Computed values

DFT-HSE06 gives strontium vanadium oxide (SrV4O9) (P4/n) a calculated least direct gap of 3.99 eV.